Simulation summary

Re2S3Se, sheet
functional: LDA
remark: doubtful
work function: 4.5 eV

HfTaSe4, isolated sheet, strained -1.5% along both in-plane axes
functional: PBE
work function: 4.8 eV